Computed values

Al2O3 on In-terminated InAs(001), model's 64 O atoms bonded to three Al in the amorphous Al2O3 in a stack / PBEsol on HSE06 geometries (remark: atoms' shifts narrowly missed their lab check; one small model of the interface) / average initial-state O 1s core-level shift relative to the mean binding energy inside the amorphous Al2O3: 0.07 eV / lowest initial-state O 1s BE shift with respect to the average line position inside the a-Al2O3: -1.05 eV / max initial-state ΔEB(O 1s) relative to the average EB inside the amorphous Al2O3: 0.94 eV
melt-quenched amorphous InGaZnO4 (quench rate 270 K/ps), 12 O atoms (those within 4 Å of the defect) at interstitial H (charge -1; as H on metal; nearest metals Zn at 1.7 Å, In at 1.8 Å, Ga at 2.5 Å, Zn at 3.3 Å and Zn at 3.3 Å) / r2SCAN (remark: not checked against measurements; a learned potential made the glass; usually not the lowest form at this charge; without the cell's charged background, about 0.2 eV higher per unit of positive charge) / average O 1s XPS binding-energy shift (initial-state approximation, referenced to the same atoms without the defect): 0.06 eV
a-In-Zn-O (cation ratio In:Zn = 1:1), 11 O atoms (those within 4 Å of the defect) at an O vacancy (charge +2; the missing O was bonded to 2 In and 1 Zn; nearest metals In at 2.0 Å, In at 2.1 Å, Zn at 2.8 Å, Zn at 3.3 Å and Zn at 3.5 Å) / r2SCAN (remark: not checked against measurements; a learned potential made the glass; without the cell's charged background, about 0.2 eV higher per unit of positive charge) / average O 1s XPS binding-energy shift (initial-state approximation, referenced to the same atoms without the defect): 0.17 eV
a-In–Ga–Zn–O with cation ratio In:Ga:Zn = 4:2:3, 13 non-hydroxyl O atoms (those within 4 Å of the defect) at interstitial H (charge -1; as a hydroxyl; nearest metals In at 2.3 Å, Zn at 2.5 Å, In at 2.6 Å, Zn at 2.8 Å and In at 2.9 Å) / r2SCAN (remark: not checked against measurements; a learned potential made the glass; metals trap two of the electrons, and in HSE06 such forms are almost never as stable as charge +1; includes a lasting rearrangement of the glass; without the cell's charged background, about 0.2 eV higher per unit of positive charge) / average O 1s XPS binding-energy shift (initial-state approximation, referenced to the same atoms without the defect): 0.07 eV